Within r²SCAN+rVV10, p-toluidine adsorbed on bare Mo(110) (1.12 nm² cell) is found to have a shortest distance from the molecule's C to the surface's Mo of 2.19 Å, a shortest distance from the molecule's N to the surface's Mo of 2.30 Å, an elongation of the molecule's most stretched C-C bond on adsorption of 6 % and a net Bader charge of the adsorbed molecule of -1.03 e.